DFT results

* the Pd3Si-terminated Fe2P-type Pd2Si(0001) / 7 atomic planes of Ta-terminated rock-salt TaN(111) / Pd3Si-terminated Fe2P-type Pd2Si(0001) junction, listed from the bottom up, matched at 1:4:1 surface cells, strained by up to 2.7%, each crystal's close-packed rows turned from the last one's by 9° then 9°, the two leads aligned: r2SCAN (remark: an idealized interface; a layer is distorted or partly rebuilt; a lower structure may exist) interlayer distance between the lower Pd2Si and TaN 2.14 Å, closest Si-N approach between the lower Pd2Si and the TaN 3.59 Å, closest Si-Ta approach between the lower Pd2Si and the TaN 2.73 Å, closest Pd-N approach between the lower Pd2Si and the TaN 3.31 Å, closest Pd-Ta approach between the lower Pd2Si and the TaN 2.65 Å